Simulation summary

SnGeSe3 (P-31m)
functional: r2SCAN+rVV10
remark: doubtful: two programs disagree under rev-vdW-DF2
length of lattice vector c: 6.740 Å

AgCdCsTe2 (I-4m2, No. 119), Bi-for-Te substitution (Bi_Te), 25% Bi doping
functional: r2SCAN meta-GGA
length of lattice vector c: 16.43 Å
mean distance between the dopant and its 4 nearest neighbours: 2.921 Å
change in average atomic volume: 0.568 %

lithium niobite (LiNbO2), Re-for-Li substitution (Re_Li), 1/8 substitution
functional: r2SCAN meta-GGA
remark: doubtful
length of lattice vector c: 10.45 Å

NiAs-type barium oxide, Lu-for-Ba substitution (Lu_Ba), 12.5% Lu doping
functional: r2SCAN meta-GGA
length of lattice vector c: 6.455 Å
mean distance between the dopant and its 6 nearest neighbours: 2.464 Å
change in average atomic volume: -2.162 %